DFT results

Compound, Symmetry, Case, Functional, Remark, Smallest-magnitude principal component of A(⁸⁹Y) [MHz], Intermediate-magnitude principal value of the ⁸⁹Y hyperfine tensor [MHz], ⁸⁹Y hyperfine A-tensor eigenvalue of largest magnitude [MHz]
α-Al2O3, R-3c, "La on Al's site next to Y on Al's site, charge +2, spin 1, about C1 symmetry, nucleus: Y with 9 O at 2.03 to 2.83 Å, part of the defect, 6.12 Å from the atom with the most spin", DFT-HSE06, the isotropic part lacks core polarization, 2.82, 3.32, 3.41